DFT results

PBEsol gives the (110) surface of Ba2CdAsBi in Cmc21 (9.1 Å film) an ionization energy of 2.7 eV.

MS1 predicts that a (100) slab of Ag2 Cl3 Na1 in I4/mmm (slab thickness = 7.8 Å) has an ionization energy of 5.5 eV.